* the third transition state in the aqueous cleavage of the Si-N bond of Si(NH2)3-NHSi(NH2)3 (a cluster model of silicon nitride) by HF2⁻, 3 further explicit waters, etchant at 1 mol/L, associative path; at this point: H transfer: ωB97M-V/SMD//B3LYP-D4 Si-N Wiberg bond order (bond to the leaving group) 0.50, intrinsic atomic orbital charge on the central Si 1.75 e, intrinsic atomic orbital charge on the leaving N -0.97 e
* amorphous InGaZnO4 (a-InGaZnO4), O atom (bonded to 2 In and 2 Zn; 3.02 Å from the defect) at an O vacancy holding two H (charge +2; as one H on metal and a hydroxyl; the missing O was bonded to 1 In, 1 Ga and 1 Zn; nearest metals Zn at 1.9 Å, Ga at 2.0 Å, In at 2.5 Å, Ga at 2.7 Å and Ga at 3.1 Å): LAK on r2SCAN geometries (remark: such values missed their lab check; a learned potential made the glass; the sign means little, as η is near 1) quadrupole coupling C_Q of ¹⁷O -1.88 MHz